Simulation summary

Q: What does r2SCAN+rVV10 give for ZrCl4 adsorbed on GaN(10-10), with one F on each top Ga and one H on each top N (coverage 1.01 per nm², intact) (remark: at best metastable, as a reacted form is lower in r2SCAN+rVV10)?
A: The shortest Zr-F bond length between adsorbate and surface is 2.29 Å, the shortest N-H···Cl hydrogen bond length, from surface H to acceptor Cl is 2.42 Å and the largest change in Zr-Cl bond length on adsorption is 0.135 Å.